At the DFT-r2SCAN level, CoAg2Cu (P4/mmm) shows a lowest zone-centre optic mode frequency (negative when imaginary) of 85.95 cm-1.
According to SevenNet-0 (machine-learned potential), Co₂Ni₃Ag (P4/mmm) (+1.5% biaxial strain in the (001) plane, other dimensions held) (remark: without LO-TO splitting) has a highest-frequency Γ mode without LO–TO splitting of 251 cm-1.
At the MS2 level, Ti₆PdAu (Pm3̄) shows a V/N of 16.0 Å^3/atom.
According to DFT-r2SCAN, Sc₄SnB₂Se (P6̄m2) has a heat of formation of -0.73 eV per atom.